cubic spinel In2CdO4 | PBEsol | cell parameter a 9.181 Å; vs measured: a = 9.115 Å (spinel)
Ni4FeLa (P-6m2, no. 187) | PBEsol | cell parameter a 4.956 Å | lattice constant c 3.916 Å